DFT results

Calculations on a freestanding HfO$_{2}$ membrane with (111) faces and 5 cation layers, derived from the polar oIII polymorph (Pca2_1) (polar axis along c, 1×2 cell, F⁻ adsorption on the positive face and F-for-O substitution on the negative face, 1 of each per 90 Å² cell) with r2SCAN+rVV10 (remark: not checked against measurements) yield a mean bond length in cation layer 1 (counted from the polarization's positive face) of 2.106 Å, a mean bond length in cation layer 2 (counted from the polarization's positive face) of 2.127 Å, a mean bond length in cation layer 3 (counted from the polarization's positive face) of 2.129 Å, a mean bond length in cation layer 4 (counted from the polarization's positive face) of 2.128 Å and a mean bond length in cation layer 5 (counted from the polarization's positive face) of 2.107 Å.
With r2SCAN+rVV10, we obtain for a freestanding Hf$_{0.5}$Zr$_{0.5}$O$_{2}$ membrane with (-111) faces and 10 cation layers, derived from the monoclinic P21/c polymorph (Hf planes alternating with Zr planes, no capping or adsorbates) (remark: not checked against measurements) a mean bond length in cation layer 1 (counted from the face with the higher vacuum level) of 2.115 Å, a mean bond length in cation layer 2 (counted from the face with the higher vacuum level) of 2.134 Å, a mean bond length in cation layer 3 (counted from the face with the higher vacuum level) of 2.134 Å, a mean bond length in cation layer 4 (counted from the face with the higher vacuum level) of 2.134 Å, a mean bond length in cation layer 5 (counted from the face with the higher vacuum level) of 2.134 Å and a mean bond length in cation layer 6 (counted from the face with the higher vacuum level) of 2.134 Å.
With r2SCAN+rVV10, we obtain for a freestanding ZrO$_{2}$ membrane with (101) faces and 8 cation layers, derived from the monoclinic P21/c polymorph (bare surfaces) (remark: not checked against measurements) a mean bond length in cation layer 1 (counted from the surface, mean of both faces) of 2.036 Å, a mean bond length in cation layer 2 (counted from the surface, mean of both faces) of 2.125 Å, a mean bond length in cation layer 3 (counted from the surface, mean of both faces) of 2.140 Å and a mean bond length in cation layer 4 (counted from the surface, mean of both faces) of 2.141 Å.
With r2SCAN+rVV10, we obtain for the 3-cation-layer unsupported (100) slab of anatase TiO$_{2}$ (space group I41/amd) (bare surfaces) (remark: not checked against measurements; it may have no barrier to the lower form; only metastable) a mean bond length in cation layer 1 (counted from the surface, mean of both faces) of 1.878 Å and a mean bond length in cation layer 2 (counted from the surface, mean of both faces) of 1.922 Å.